## a bilayer of α-In2Se3 (fourfold side up) on α-In2Se3 (fourfold side down) in AbBcA BaCcB stacking, at -4% biaxial strain, sites lettered from the bottom, anions in capitals
optB86b-vdW results
remark: not checked against measurements; a layer's own planes slip at some shifts, so it may keep its form only by symmetry; sensitive to the choice of valence shells
interlayer separation measured between the facing planes of atoms: 3.028 Å